DFT results

- an intermediate of the gas-phase reaction Si(OCH3)3(CH2CH2CH3) + cyclo[NHSiH2NHSiH2] → Si(OCH3)2(CH2CH2CH3)(NHSiH2NHSiH2OCH3), singlet, with both the old and the new bonds; second reactant: a molecular model of a silazane ring of two Si; surface modeled: silicon nitride: ωB97X-D3(BJ) total Hirshfeld charge on the first reactant's atoms 0.04 e
- intermediate of the gas-phase ligand exchange MoCl$_5$ + Al(N(CH$_3$)$_2$)3 → Mo(N(CH$_3$)$_2$)Cl$_4$ + Al(N(CH$_3$)$_2$)2Cl, doublet, old and new bonds simultaneously present: ωB97X-V total Hirshfeld charge on the first reactant's atoms 0.04 e, net spin population on the first reactant's atoms 0.99